wurtzite AlN (space group P63mc), Hf on Al's site next to S on N's site, charge +1, spin 1/2, about Cs symmetry, nucleus: Al with 4 N at 1.86 to 1.96 Å, 2.83 Å from the atom with the most spin | DFT-HSE06 (remark: the isotropic part lacks core polarization) | principal ²⁷Al hyperfine coupling of smallest magnitude: 20.6 MHz | principal ²⁷Al hyperfine coupling of second-largest magnitude: 21.2 MHz | largest-magnitude principal value of the ²⁷Al hyperfine tensor: 22.2 MHz
α-alumina (space group #167), iridium at the aluminum position (Ir_Al), charge +1, spin 1/2, about C3 symmetry, nucleus: Al with 6 O at 1.84 to 1.99 Å, 3.57 Å from the atom with the most spin, mean of 3 alike | DFT-HSE06 (remark: the isotropic part lacks core polarization) | principal ²⁷Al hyperfine coupling of smallest magnitude: 0.69 MHz | principal ²⁷Al hyperfine coupling of second-largest magnitude: 0.79 MHz | largest-magnitude principal value of the ²⁷Al hyperfine tensor: 2.85 MHz